DFT results

## Ru4Zn3Sn intermetallic (I4/mmm)
HSE06 hybrid DFT results
elastic constant C33: 283.9 GPa
elastic constant C44: 123.1 GPa
Voigt-Reuss-Hill Poisson ratio ν_VRH: 0.327
isotropic aggregate VP: 5.401 km s⁻¹
S-wave velocity of the polycrystalline material: 2.737 km s⁻¹
Debye temperature ΘD from the average sound velocity: 377.8 K

## TaNbO (P4mm)
r2SCAN+D3(BJ) results
density of electronic states g(E) within roughly 0.2 eV on either side of the Fermi level: 0.542 states/eV per atom

## potassium thallium bromide K3Tl2Br5 (I4/mmm)
r2SCAN meta-GGA results
directional harmonic mean hole mass ⟨1/mh*⟩⁻¹: 0.596 m_0

## LuZnPO (R-3m), uniaxial strain ε = +2.4% along [0001]
HSE06 hybrid DFT results
computed minimum direct energy gap: 1.639 eV
E_strain: 4.904 meV per atom
uniaxial tensile stress (negative in compression): 4.005 GPa